Calculated properties

When B$_{4}$GdNd$_{3}$O$_{12}$ (Pm, No. 6) is calculated with r2SCAN, quasi-harmonic to first order, the mean linear thermal expansion coefficient at 300 K from r2SCAN is 13.0 ppm/°C, the r²SCAN mean coefficient of linear thermal expansion (CLTE) between 300 and 1000 K is 14.2 ppm/°C, the average Grüneisen parameter at 300 K (r2SCAN) is 1.95 and the r2SCAN thermal pressure coefficient at 300 K is 4.61 MPa/K.